Simulation summary

compound	symmetry	case	theory	remark	adsorption energy per N atom relative to ½ N2 (negative = bound, no ZPE) [eV]
ruthenium metal (Ru)	P63/mmc	unsupported 0.68-nm-thick nanosheet with (11-20) faces, made, 5 layers of atoms, upper face decorated with ordered nitrogen adatoms at an areal density of 5 nm⁻²	RPBE on rescaled r²SCAN geometries	not checked against measurements	-0.22